DFT results

[DFT (r2SCAN)] monoclinic CuBS2 [P2_1, #4]: mean atoms-in-molecules (AIM) charge on Cu = 0.57 e, mean atoms-in-molecules (AIM) charge on B = 1.68 e, mean atoms-in-molecules (AIM) charge on S = -1.13 e
[DFT (r2SCAN)] tetragonal HoRh2B2C [I4/mmm, #139]: mean atoms-in-molecules (AIM) charge on Ho = 1.85 e, mean atoms-in-molecules (AIM) charge on Rh = -0.50 e, mean atoms-in-molecules (AIM) charge on B = 0.78 e, mean atoms-in-molecules (AIM) charge on C = -2.42 e
[DFT (r2SCAN)] Ca2GeS4 [Ama2]: mean atoms-in-molecules (AIM) charge on Ca = 1.56 e, mean atoms-in-molecules (AIM) charge on Ge = 1.41 e, mean atoms-in-molecules (AIM) charge on S = -1.13 e
[DFT (r2SCAN)] tetragonal Ba4CuGa4 [P4_2/nmc, #137]: mean atoms-in-molecules (AIM) charge on Ba = 0.99 e, mean atoms-in-molecules (AIM) charge on Cu = -0.64 e, mean atoms-in-molecules (AIM) charge on Ga = -0.83 e
[r²SCAN+rVV10] monoclinic Bi3InSe6 [P2_1/m, #11]: mean atoms-in-molecules (AIM) charge on Bi = 1.11 e, mean atoms-in-molecules (AIM) charge on In = 1.22 e, mean atoms-in-molecules (AIM) charge on Se = -0.76 e
[DFT (r2SCAN)] orthorhombic ScFeRh2Sb2 [Pmn2_1, #31]: mean atoms-in-molecules (AIM) charge on Sc = 1.59 e, mean atoms-in-molecules (AIM) charge on Fe = 0.69 e, mean atoms-in-molecules (AIM) charge on Rh = -1.07 e, mean atoms-in-molecules (AIM) charge on Sb = -0.06 e
[r²SCAN+U] orthorhombic VW4O12 [Fmmm, #69]: mean atoms-in-molecules (AIM) charge on V = 1.92 e, mean atoms-in-molecules (AIM) charge on W = 3.02 e, mean atoms-in-molecules (AIM) charge on O = -1.17 e
[DFT (r2SCAN)] hexagonal SrLaPt8B2 [P6/mmm, #191]: mean atoms-in-molecules (AIM) charge on Sr = 1.41 e, mean atoms-in-molecules (AIM) charge on La = 1.77 e, mean atoms-in-molecules (AIM) charge on Pt = -0.48 e, mean atoms-in-molecules (AIM) charge on B = 0.32 e
[r²SCAN+U+rVV10] monoclinic BaFe2I8 [C2/m, #12]: mean atoms-in-molecules (AIM) charge on Ba = 1.55 e, mean atoms-in-molecules (AIM) charge on Fe = 1.15 e, mean atoms-in-molecules (AIM) charge on I = -0.48 e
[r²SCAN+rVV10] monoclinic MgGeSe3 [P2_1/m, #11]: mean atoms-in-molecules (AIM) charge on Mg = 1.67 e, mean atoms-in-molecules (AIM) charge on Ge = 1.04 e, mean atoms-in-molecules (AIM) charge on Se = -0.90 e
[DFT (r2SCAN)] orthorhombic Y3IrSn [Cmcm, #63]: mean atoms-in-molecules (AIM) charge on Y = 1.56 e, mean atoms-in-molecules (AIM) charge on Ir = -2.68 e, mean atoms-in-molecules (AIM) charge on Sn = -1.99 e
[DFT (r2SCAN)] rhombohedral SrMgPdGa [R3m, #160]: mean atoms-in-molecules (AIM) charge on Sr = 1.36 e, mean atoms-in-molecules (AIM) charge on Mg = 1.45 e, mean atoms-in-molecules (AIM) charge on Pd = -1.83 e, mean atoms-in-molecules (AIM) charge on Ga = -0.99 e
[DFT (r2SCAN)] rhombohedral ZrTi4S8 [R-3m, #166]: mean atoms-in-molecules (AIM) charge on Zr = 2.06 e, mean atoms-in-molecules (AIM) charge on Ti = 1.75 e, mean atoms-in-molecules (AIM) charge on S = -1.13 e
[DFT (r2SCAN)] LiLa2PtO6 [P21/c]: mean atoms-in-molecules (AIM) charge on Li = 0.91 e, mean atoms-in-molecules (AIM) charge on La = 2.17 e, mean atoms-in-molecules (AIM) charge on Pt = 1.71 e, mean atoms-in-molecules (AIM) charge on O = -1.16 e
[r²SCAN+rVV10] orthorhombic SrCeCuTe3 [Cmcm, #63]: mean atoms-in-molecules (AIM) charge on Sr = 1.50 e, mean atoms-in-molecules (AIM) charge on Ce = 1.67 e, mean atoms-in-molecules (AIM) charge on Cu = 0.14 e, mean atoms-in-molecules (AIM) charge on Te = -1.10 e
[DFT (r2SCAN)] Hf3InC [Cmcm]: mean atoms-in-molecules (AIM) charge on Hf = 1.30 e, mean atoms-in-molecules (AIM) charge on In = -1.56 e, mean atoms-in-molecules (AIM) charge on C = -2.36 e